We ran RPBE//rev-vdW-DF2 on loss of a C atom from CCO* to the Ru(10-11) surface, leaving CO* + C* (remark: not checked against measurements) and found that its Δ$_{r}$E for separately adsorbed species is -0.78 eV.
When the reaction [C4H7O2]* + Ru(EtCp)2 → EtCp* + [C4H7O2]Ru(EtCp) (Ru(EtCp)2 = bis(ethylcyclopentadienyl)ruthenium) at a full inhibitor layer of butanoic acid (bound by nPrCOOH + OH* → C4H7O2* + H2O; 3.4 per nm²), less one molecule per cell, on non-crystalline SiO$_{2}$ with 4.1 surface OH groups per square nanometer (A = 1.45 nm² per cell) is calculated with optB88-vdW//r²SCAN+rVV10 (remark: not checked against measurements; one patch of a glass that a learned potential made; the slab has a lower form), the reaction energy to the adsorbed products, relative to the separated reactants is 1.47 eV and the reaction energy between isolated reactants and isolated products is 2.52 eV.
When HF* → F* + H* on F-precovered Mo(321) (10.8 F atoms/nm²) (in-plane cell area 1.11 nm²) is calculated with RPBE//rev-vdW-DF2 (remark: not checked against measurements), the Δ$_{r}$E for separately adsorbed species is -0.36 eV.